First-principles data

| Compound | Symmetry | Theory | Result |
|---|---|---|---|
| intermetallic TaRu2Be | Fm-3m | r2SCAN meta-GGA | formation enthalpy -0.41 eV/atom |
| Y3Zn4Sn4 | Immm | r2SCAN meta-GGA | Im ε_inter at ħω = 0.5 eV 28; Im ε_inter at ħω = 0.75 eV 24; Im ε_inter at ħω = 1 eV 31; Im ε_inter at ħω = 1.25 eV 30; Im ε_inter at ħω = 1.5 eV 28; Im ε_inter at ħω = 2 eV 21 |